r²SCAN + spin-orbit coupling gives triclinic C12H12Na2O14Rb2 [P-1, no. 2] a valence spin splitting of 0.00 meV, a valence spin splitting coefficient α of 0.00 eV Å, a conduction spin splitting of 0.00 meV and a conduction spin splitting coefficient α of 0.00 eV Å. r²SCAN + spin-orbit coupling predicts that monoclinic BeRbCsCl4 [P21/m, no. 11] has a valence spin splitting of 0.00 meV, a valence spin splitting coefficient α of 0.00 eV Å, a conduction spin splitting of 0.00 meV and a conduction spin splitting coefficient α of 0.00 eV Å. r²SCAN + spin-orbit coupling gives orthorhombic antimony oxysulfide [Cmc21, no. 36] a valence spin splitting of 0.00 meV, a conduction spin splitting of 10 meV and a conduction spin splitting coefficient α of 0.64 eV Å. r²SCAN + spin-orbit coupling predicts that triclinic VYSe4 [P-1, no. 2] has a valence spin splitting of 0.00 meV, a valence spin splitting coefficient α of 0.00 eV Å, a conduction spin splitting of 0.00 meV and a conduction spin splitting coefficient α of 0.00 eV Å. r²SCAN + spin-orbit coupling gives triclinic C10H8F2O2 [P-1, no. 2] a valence spin splitting of 0.00 meV, a valence spin splitting coefficient α of 0.00 eV Å, a conduction spin splitting of 0.00 meV and a conduction spin splitting coefficient α of 0.00 eV Å. r²SCAN + spin-orbit coupling gives monoclinic Y3Si2O6Cl5 [C2/m, no. 12] a valence spin splitting of 0.00 meV, a valence spin splitting coefficient α of 0.00 eV Å, a conduction spin splitting of 0.00 meV and a conduction spin splitting coefficient α of 0.00 eV Å. r²SCAN + spin-orbit coupling gives monoclinic Zn3Mg4Sb2O12 [C2/c, no. 15] a valence spin splitting of 0.00 meV, a valence spin splitting coefficient α of 0.00 eV Å, a conduction spin splitting of 0.00 meV and a conduction spin splitting coefficient α of 0.00 eV Å. r²SCAN + spin-orbit coupling gives monoclinic Ba7Sb4O [C2/m, no. 12] a valence spin splitting of 0.00 meV, a valence spin splitting coefficient α of 0.00 eV Å, a conduction spin splitting of 0.00 meV and a conduction spin splitting coefficient α of 0.00 eV Å.